Within HSE06 ΔSCF on r2SCAN+rVV10 geometries, a surface Al atom (bonded to F and 3 N; 1.7 Å below the adsorbate-free surface's top heavy atom; one of 3 alike) beside intact adsorbed SiMe3Cl on AlN(0001), with three F for every four top Al atoms (coverage 1.00 per nm²) (remark: its lab check passed, but had no case like this; the slab has an unscreened polarization field; the slab's own field lowers the top's lines by roughly 0.55 eV against the substrate's; its calibration, in a metal, may not carry over; at best metastable, as a reacted form is lower; a bond of the surface opens) is found to have a BE(Al 2p3/2) relative to E_vac of the surface prior to adsorption (single-line experimental calibration) of 79.74 eV.
The reaction Zr* + 4 F* + N2H4(g) → ZrF4(N2H4)(g) at the added Zr atom (originally bonded to 6 F) on β-ZrF4(100) plus one ZrF4 formula unit (1.54 nm^2 surface supercell) was studied in ωB97M-V//r2SCAN+rVV10 (remark: not checked against measurements), where its overall ΔE per removed atom equals 0.96 eV.
An O atom (neighbours Ga at 1.87 Å (which has 4 O), Ga at 1.93 Å (4 O), Ga at 2.01 Å (4 O); 1.69 Å from the defect) at an O vacancy (charge +2; the missing O was bonded to 3 Ga; nearest metals Ga at 1.7 Å, Ga at 2.1 Å, Ga at 2.2 Å, Ga at 2.4 Å and Ga at 3.2 Å) in amorphous In-Ga oxide (In:Ga = 1:5) (1 eV broadening, energy scale calibrated to ZnO's measured peak) was studied in LAK with a full core hole on r2SCAN geometries (remark: such values missed their lab check; a learned potential made the glass), where its oxygen K-edge XAS onset (0.25 Mb cross-section threshold) equals 532.74 eV, its centre of gravity of the oxygen K-edge X-ray absorption spectrum over 528–548 eV equals 538.34 eV, its O K-edge NEXAFS peak position (1st of 3) equals 534.5 eV, its O K-edge absorption peak energy (2nd of 3 peaks) equals 537.5 eV and its energy of the 3rd of 3 absorption maxima at the oxygen K edge equals 542.3 eV.
Within r²SCAN, an H at an O vacancy site in amorphous In Ge oxide with In and Ge in the atomic ratio 5:1 (charge +1, H coordinated by 2 In (1.90 Å, 2.20 Å), nearest-neighbour O of H at 2.60 Å) (remark: a learned potential made the glass; this method's wavenumbers just missed their lab check) is found to have a highest harmonic vibrational frequency of H of 1273 cm-1 and a net Bader charge of H of -0.48 e.
Within r2SCAN+rVV10 on r2SCAN geometries, one impact of a neutral 25 eV Ar atom on fluorinated monoclinic HfO2(-111), with 18.3 F per nm² (incident along the normal, on a line that passes 1.88 Å from F 1.8 Å above the top and 1.18 Å from F 1.2 Å above the top, slab at 0 K, at the moment of the greatest force on the projectile) (remark: not checked against measurements; one trajectory, not a mean) is found to have a potential energy referenced to the undisturbed surface and a distant projectile of 7.44 eV.
Within r2SCAN+rVV10, a Sn monomer on the bare WC(0001) surface with W termination is found to have a minimum adatom–W distance in the ground-state adsorption geometry of 2.79 angstrom, a vertical distance above the outermost atom of the clean surface, at the minimum-energy site of 2.32 angstrom, a Bader charge at the most stable site of 0.00 e and an adatom local spin magnetic moment, magnitude, by Hirshfeld analysis at the energetically most favorable site of 0.25 μB.
Within r2SCAN ΔSCF, an O atom (neighbours Ga at 1.91 Å (which has 4 O), Zn at 2.01 Å (5 O), Zn at 2.03 Å (4 O), Zn at 2.09 Å (4 O); 3.14 Å from the defect) at an O vacancy holding two H (charge 0; as two H on metals; the missing O was bonded to 2 Ga and 1 Zn; nearest metals Ga at 1.7 Å, Ga at 2.9 Å, Ga at 3.1 Å, Zn at 3.6 Å and Ga at 3.7 Å) in amorphous GaZnO_x (Ga/Zn = 1/1) (remark: not checked against measurements; a learned potential made the glass; includes a lasting rearrangement of the glass) is found to have an O 1s BE shift vs. mean O BE of the defect-free film of 0.54 eV.
Within HSE06 on r2SCAN+rVV10 geometries, rocksalt-structured Al0.75Sc0.25N with 4.17% of its cation sites taken by Zn and 4.17% by Hf (zero external stress, random alloy modelled by one Al32Sc12Hf2Zn2N48 SQS) (remark: this method missed its lab check) is found to have a calculated bandgap energy (counting any defect levels) of 2.73 eV.